First-principles data

| compound | system | functional | d(Cl–Ti) for the bond to the surface before the kick [angstrom] | Bader charge on the kicked Cl atom before the kick [e] | mean Bader charge ⟨q_Ti⟩ of its bonding partners before the recoil [e] |
|---|---|---|---|---|---|
| initially bare TiN(100), then modified (N replaced by 3 Cl: 1.4 per nm²) | recoil ejection of Cl from the surface, outermost Cl atom with 1 Cl-Ti bond to the surface, recoil along the outward surface normal, 0.71 nm² cell, 0 K | r2SCAN | 2.30 | -0.64 | 1.89 |